DFT results

Formula	Space group	Case	Functional	Remark	Result
Hf3Ta2S2Se8	P1, no. 1	I atom occupying a Se lattice site (site 1 of 8), sublattice concentration 1/16	r2SCAN	-	density of states within about 0.4 eV of the Fermi level 0.227 states/eV per atom
Cs2Fe2TeI7	P1, no. 1	large pair separation	r²SCANh	not the ground state; doubtful: it includes the strain energy of another functional's geometry	interaction energy of the pair (negative for attraction) 0.205 eV
(001) CoAsTe surface	P2_13, no. 198	t_film = 8.9 Å	PBEsol	-	electron affinity 4.67 eV
intermetallic Hf6MnSn2	P-62m, no. 189	-	OFR2	-	density of states within about 0.4 eV of the Fermi level 0.857 states/eV per atom
(11-20) intermetallic MnCu3Al6 surface	P3m1, no. 156	t_film = 8.2 Å	PBEsol	doubtful	spin polarisation near the Fermi level -36.74 %
intermetallic Hf3Co2Cu	P4/mmm, no. 123	Pd atom occupying a Cu lattice site, sublattice concentration 1/4	BEEF-vdW	-	density of states within about 0.4 eV of the Fermi level 0.908 states/eV per atom; spin polarisation near the Fermi level 2.31 %; net spin moment of the cell 5.4 μB; largest spin moment on one atom 0.948 μB
Mn2Fe2Co3Ni9	Pmm2	Au substituting for Ni (site 7 of 9), 5.56% Au	r2SCAN	-	density of states within about 0.4 eV of the Fermi level 0.538 states/eV per atom; spin polarisation near the Fermi level -45.87 %; net spin moment of the cell 49.05 μB; largest spin moment on one atom 3.644 μB
MgHgZn2Te2Se2	P1, no. 1	-	LDA	-	volume 27.1 Å³/atom
Ti2GaC MAX phase	-	Ag atom occupying a Ti lattice site, sublattice concentration 1/16	r2SCAN	-	lattice constant a 3.074 Å; lattice constant c 13.41 Å; mean distance from the doped site to its 3 nearest neighbours 2.438 Å; change in volume per atom 0.738 %
Ba2Se3S	P1	neutral Se vacancy (site 3 of 3), 36-atom cell	HSE06	-	calculated widest gap near the Fermi level 1.741 eV; calculated gap between filled and empty levels 1.741 eV
NbMoGe4 (niobium molybdenum germanide)	C2/m, no. 12	(100) facet, t_film = 12.5 Å	PBEsol	-	surface energy 1.57 J/m2
K2Li3Br5	C2/m	(010) surface, 6.3 Å film	HSE06	-	mean distance to the nearest neighbour 2.609 Å; distance between the film's outermost nuclei 4.537 Å; shortest distance between two atoms 2.374 Å
Sc2Ga2AlN5	R3m	-	HSE06	-	calculated widest gap near the Fermi level 2.568 eV; calculated gap between filled and empty levels 2.568 eV
Ag3NbS4 (silver niobium sulfide)	P-43m, no. 215	Zn atom occupying an Ag lattice site, sublattice concentration 1/12	HSE06	-	calculated widest gap near the Fermi level 1.331 eV; calculated gap between filled and empty levels 0.857 eV; net spin moment of the cell 1 μB; largest spin moment on one atom 0.290 μB
HfZrSbAs	P-6m2, no. 187	-	PET-OMat-S (machine-learned potential)	-	shear modulus (Hill average) 56.50 GPa; Young's modulus (Hill average) 144.6 GPa; elastic constant C11 152.4 GPa; elastic constant C12 78.37 GPa; elastic constant C13 85.67 GPa; elastic constant C33 184.4 GPa
CaYPt2	P4/mmm	-	optB88-vdW	-	density of states within about 0.4 eV of the Fermi level 0.427 states/eV per atom